DFT results

compound  space group  case  method  remark  net spin on the atom (in its Voronoi cell) [electrons]
diamond cubic Si  Fd-3m  interstitial C, charge +1, spin 1/2, about C2v symmetry, nucleus: Si with 4 Si at 2.29 to 2.36 Å, 3.39 Å from the atom with the most spin, mean of 2 alike  PBEsol on HSE06 geometries  another electronic state than HSE06's  0.016
monoclinic hafnium(IV) oxide  P2$_{1}$/c  point defect As$_{O}$, charge +2, spin 1/2, on the O site with 3 Hf at a mean 2.08 Å, about C1 symmetry, nucleus: Hf with 6 O at 2.02 to 2.29 Å and 1 As at 2.83 Å, 2.83 Å from the atom with the most spin  PBEsol on HSE06 geometries  this charge is never the stable one  0.096
4H-carborundum  P6$_{3}$mc  O$_{i}$–P$_{Si}$ pair, 4H polytype, charge 0, spin 1/2, on the hexagonal site of Si, about Cs symmetry, nucleus: Si with 4 C at 1.84 to 1.88 Å, 2.75 Å from the atom with the most spin  r2SCAN on HSE06 geometries  this charge is never the stable one  0.024
beta-trisilicon tetranitride  -  point defect Si$_{i}$, charge -3, spin 1/2, about C3h symmetry, nucleus: Si with 4 N at 1.81 to 1.94 Å and 1 Si at 2.34 Å, 2.34 Å from the atom with the most spin, mean of 3 alike  DD-PBE0 on HSE06 geometries  -  -0.005
sinoite (disilicon dinitride oxide)  -  V$_{Si}$–V$_{O}$ pair, charge -1, spin 1/2, about C1 symmetry, nucleus: Si with 1 O at 1.63 Å and 3 N at 1.69 to 1.76 Å, 1.69 Å from the atom with the most spin  DD-PBE0 on HSE06 geometries  -  0.007
low quartz (silicon(IV) oxide)  -  V$_{O}$–F$_{O}$ pair, charge 0, spin 1/2, about C1 symmetry, nucleus: F with 1 Si at 1.59 Å, part of the defect, 2.83 Å from the atom with the most spin  r2SCAN on HSE06 geometries  -  0.013